Calculated properties

At the r2SCAN+rVV10 level, the monoclinic BiSe$_2$(100)/cubic Ge(100) interface shows a shortest distance across of 2.48 Å and an interface dipole of 0.266 eV.
According to r2SCAN+rVV10, Fm-3m Yb(110) on F-43m ZnS(110) has a shortest distance across of 2.69 Å and an interface dipole of -1.51 eV.
According to r2SCAN+rVV10, the tetragonal Hf$_2$Ge(112)/antifluorite Be$_2$C(111) interface has a shortest distance across of 2.34 Å and an interface dipole of 0.534 eV.
According to r2SCAN+rVV10, Fm-3m Ag(100) on I-4 ZnIn2Te4(100) has a shortest distance across of 2.73 Å and an interface dipole of -0.741 eV.
At the r2SCAN+rVV10 level, the orthorhombic Ru$_5$Si$_3$(100)/wurtzite-stannite Cu$_2$MgSiS$_4$(110) interface shows a shortest distance across of 2.29 Å and an interface dipole of -0.123 eV.
At the r2SCAN+rVV10 level, Im-3m Nb(100) on Fm-3m Xe(100) shows a shortest distance across of 3.53 Å and an interface dipole of 1.18 eV.
At the r2SCAN+rVV10 level, the cubic Pd$_3$Sn(111)/orthorhombic SiSe$_2$(100) interface shows a shortest distance across of 2.46 Å and an interface dipole of 0.654 eV.
According to r2SCAN+rVV10, the tetragonal ZrSiS(001)/hexagonal BN(0001) interface has a shortest distance across of 3.41 Å and an interface dipole of 0.243 eV.
According to r2SCAN+rVV10, the rhombohedral Bi(0001)/cubic CaF$_2$(111) interface has a shortest distance across of 3.20 Å and an interface dipole of 0.157 eV.
At the r2SCAN+rVV10 level, the face-centered cubic Pb(111)/cuprite Cu$_2$O(111) interface shows a shortest distance across of 2.70 Å and an interface dipole of -0.754 eV.
At the r2SCAN+rVV10 level, the α-Ta(100)/cubic RuSi(100) interface, fit 2 shows a shortest distance across of 2.50 Å and an interface dipole of -0.803 eV.
At the r2SCAN+rVV10 level, the tetragonal TiAlN$_2$(001) [rock salt (100)]/orthorhombic Sr$_3$GeO(010) interface shows a shortest distance across of 1.84 Å.
According to r2SCAN+rVV10, the TiSi$_2$(010) [Fddd]/cubic AlSb(110) interface has a shortest distance across of 2.44 Å and an interface dipole of 0.114 eV.
At the r2SCAN+rVV10 level, the cubic LaB$_6$(111)/trigonal InSiTe$_3$(0001) interface shows a shortest distance across of 3.15 Å and an interface dipole of -0.954 eV.
According to r2SCAN+rVV10, the face-centered cubic Rh(110)/cubic GaP(110) interface has a shortest distance across of 2.15 Å and an interface dipole of -0.264 eV.
According to r2SCAN+rVV10, P63/mmc Tb(10-11) on Fm-3m NaH(100) has a shortest distance across of 2.20 Å and an interface dipole of 2.28 eV.
According to r2SCAN+rVV10, the Cu3Au-type NbIr$_3$(100)/tetragonal KGa$_3$(112) interface has a shortest distance across of 2.47 Å and an interface dipole of 1.43 eV.
According to r2SCAN+rVV10, the hexagonal TaS$_2$(0001)/hexagonal Al$_5$C$_3$N(0001) interface has a shortest distance across of 2.48 Å and an interface dipole of 1.76 eV.
According to r2SCAN+rVV10, the hexagonal WN(0001)/hexagonal MoS$_2$(0001) interface, fit 2 has a shortest distance across of 2.39 Å and an interface dipole of 0.345 eV.
At the r2SCAN+rVV10 level, P63/mmc ScAl3C3(0001) on Fd-3m ZnAl2O4(111) shows a shortest distance across of 1.90 Å.
According to r2SCAN+rVV10, the cubic TiN(100)/monoclinic NdCuS$_2$(110) interface has a shortest distance across of 2.47 Å and an interface dipole of -0.283 eV.
At the r2SCAN+rVV10 level, Fm-3m Al(100) on R-3m CsICl2(12-32) shows a shortest distance across of 2.19 Å and an interface dipole of 0.349 eV.
At the r2SCAN+rVV10 level, the hexagonal YCu$_5$(0001)/cubic BeS(110) interface shows a shortest distance across of 2.19 Å and an interface dipole of -0.385 eV.
At the r2SCAN+rVV10 level, Pbcn W2C(101) on Pnma SrV2O6(100) shows a shortest distance across of 1.85 Å and an interface dipole of -2.06 eV.
At the r2SCAN+rVV10 level, the body-centered cubic V(110)/tetragonal Ba$_2$SnO$_4$(001) interface, fit 2 shows a shortest distance across of 1.84 Å and an interface dipole of 4.06 eV.
At the r2SCAN+rVV10 level, the cubic VN(100)/cubic ScN(100) interface shows a shortest distance across of 2.30 Å and an interface dipole of 0.445 eV.
At the r2SCAN+rVV10 level, the fluorite-type DyH$_2$(111)/hexagonal PbI$_2$(0001) [4H polytype] interface shows a shortest distance across of 2.89 Å and an interface dipole of -0.514 eV.
At the r2SCAN+rVV10 level, the cubic TaN(100)/tetragonal Ba$_3$In$_2$O$_6$(001) interface shows a shortest distance across of 1.80 Å and an interface dipole of 1.02 eV.
According to r2SCAN+rVV10, the D8m W$_5$Si$_3$(101)/monoclinic Te$_2$O$_5$(001) interface has a shortest distance across of 1.84 Å and an interface dipole of -1.37 eV.
At the r2SCAN+rVV10 level, the rhombohedral PdCoO$_2$(0001)/ferroelectric orthorhombic HfO$_2$(210) interface shows a shortest distance across of 1.95 Å and an interface dipole of 0.196 eV.
According to r2SCAN+rVV10, the body-centered cubic Na(111)/hexagonal MoSe$_2$(0001) interface has a shortest distance across of 2.93 Å and an interface dipole of -1.74 eV.
At the r2SCAN+rVV10 level, the B2 TmTl(110)/orthorhombic MgGeN$_2$(010) interface shows a shortest distance across of 2.08 Å and an interface dipole of -0.485 eV.